Q: What does CCSD(T)//ωB97X-D3(BJ) give for the gas-phase dissociation AlMe(OH) → AlMe + OH (remark: not checked against measurements)?
A: The bond dissociation energy at 0 K is 3.95 eV.

Q: What does r2SCAN-D4//ωB97X-D3(BJ) give for the gas-phase dissociation As(CF3) → As + CF3 (remark: not checked against measurements)?
A: The bond dissociation energy at 0 K is 2.28 eV.

Q: What does ωB97M-V//ωB97X-D3(BJ) give for the gas-phase dissociation TaCl2Br2 → TaClBr2 + Cl (remark: not checked against measurements; a ground state's spin is unsure)?
A: The bond dissociation energy at 0 K is 4.45 eV.

Q: What does r2SCAN-D4//ωB97X-D3(BJ) give for the dissociation of gaseous Si(OH)3 into Si(OH)2 and OH (remark: not checked against measurements)?
A: The bond dissociation energy at 0 K is 3.60 eV.

Task: estimate the ωB97M-V//ωB97X-D3(BJ) result for the unimolecular decomposition of SiO(OH)(g) to Si(OH)(g) and O(g) (remark: not checked against measurements).
Answer: bond dissociation energy at 0 K 5.63 eV

Task: estimate the PBE0-D3(BJ)//ωB97X-D3(BJ) result for the dissociation of gaseous CF3CHFCHF2 into CF3CHF and CHF2 (parent molecule: 1,1,1,2,3,3-hexafluoropropane) (remark: not checked against measurements).
Answer: bond dissociation energy at 0 K 3.68 eV

Task: estimate the ωB97M-V//ωB97X-D3(BJ) result for the dissociation of gaseous SiF3(OCH2CF3) into SiF3 and OCH2CF3 (remark: not checked against measurements).
Answer: bond dissociation energy at 0 K 5.40 eV

Q: What does ωB97M-V//ωB97X-D3(BJ) give for the gas-phase dissociation EtCOOH → CH3CH2CO + OH (parent molecule: propionic acid) (remark: not checked against measurements)?
A: The bond dissociation energy at 0 K is 4.67 eV.

Task: estimate the B2GP-PLYP-D3(BJ)//ωB97X-D3(BJ) result for the gas-phase dissociation CF3CH2 → CF3 + CH2 (parent molecule: 2,2,2-trifluoroethyl radical) (remark: not checked against measurements).
Answer: bond dissociation energy at 0 K 4.51 eV

Q: What does B2GP-PLYP-D3(BJ)//ωB97X-D3(BJ) give for the unimolecular decomposition of C2H3Cl(g) to C2H3(g) and Cl(g) (parent molecule: chloroethylene) (remark: not checked against measurements)?
A: The bond dissociation energy at 0 K is 3.97 eV.

Task: estimate the B2GP-PLYP-D3(BJ)//ωB97X-D3(BJ) result for the gas-phase dissociation WCl(OH) → W(OH) + Cl (remark: not checked against measurements; a ground state's spin is unsure).
Answer: bond dissociation energy at 0 K 4.96 eV

Q: What does B2GP-PLYP-D3(BJ)//ωB97X-D3(BJ) give for the dissociation of gaseous S(NH2)2 into H2NS and NH2 (remark: not checked against measurements)?
A: The bond dissociation energy at 0 K is 2.42 eV.

Task: estimate the B2GP-PLYP-D3(BJ)//ωB97X-D3(BJ) result for the unimolecular decomposition of FeCl(CO)2(g) to Fe(CO)2(g) and Cl(g) (remark: not checked against measurements; the double hybrid and the other functionals disagree; a ground state's spin is unsure; spin-contaminated).
Answer: bond dissociation energy at 0 K 3.44 eV

Task: estimate the r2SCAN-D4//ωB97X-D3(BJ) result for the gas-phase dissociation InH3(SMe2) → InH3 + Me2S (remark: not checked against measurements).
Answer: bond dissociation energy at 0 K 0.71 eV

Q: What does B2GP-PLYP-D3(BJ)//ωB97X-D3(BJ) give for the gas-phase dissociation TiCl(NH2) → TiCl + NH2 (remark: not checked against measurements)?
A: The bond dissociation energy at 0 K is 4.05 eV.

Q: What does PBE0-D3(BJ)//ωB97X-D3(BJ) give for the gas-phase dissociation GeCl3(NC4H8) → GeCl3 + NC4H8 (ligand: pyrrolidino) (remark: not checked against measurements)?
A: The bond dissociation energy at 0 K is 2.88 eV.

Task: estimate the B2GP-PLYP-D3(BJ)//ωB97X-D3(BJ) result for the gas-phase dissociation SnH(OMe) → SnH + OCH3 (remark: not checked against measurements).
Answer: bond dissociation energy at 0 K 3.32 eV

Task: estimate the CCSD(T)//ωB97X-D3(BJ) result for the unimolecular decomposition of CHFBr(g) to CHF(g) and Br(g) (remark: not checked against measurements).
Answer: bond dissociation energy at 0 K 2.67 eV

Task: estimate the r2SCAN-D4//ωB97X-D3(BJ) result for the unimolecular decomposition of Si(O)HBr(g) to Si(O)H(g) and Br(g) (remark: not checked against measurements).
Answer: bond dissociation energy at 0 K 3.72 eV

Task: estimate the B2GP-PLYP-D3(BJ)//ωB97X-D3(BJ) result for the gas-phase dissociation CHF2Cl → CHFCl + F (remark: not checked against measurements).
Answer: bond dissociation energy at 0 K 4.94 eV

Q: What does CCSD(T)//ωB97X-D3(BJ) give for the unimolecular decomposition of SbF4(g) to SbF3(g) and F(g) (remark: not checked against measurements)?
A: The bond dissociation energy at 0 K is 1.70 eV.

Task: estimate the PBE0-D3(BJ)//ωB97X-D3(BJ) result for the gas-phase atomization of CuBr to Cu + Br (remark: not checked against measurements; includes a large, rough spin-orbit shift).
Answer: bond dissociation energy at 0 K 3.20 eV

Q: What does r2SCAN-D4//ωB97X-D3(BJ) give for the gas-phase dissociation GeF4(py) → GeF4 + pyridine (py: pyridine) (remark: not checked against measurements)?
A: The bond dissociation energy at 0 K is 0.88 eV.

Task: estimate the r2SCAN-D4//ωB97X-D3(BJ) result for the gas-phase dissociation ZrCl(NMe2)2 → ZrCl(NMe2) + NMe2 (remark: not checked against measurements; a ground state's spin is unsure).
Answer: bond dissociation energy at 0 K 3.82 eV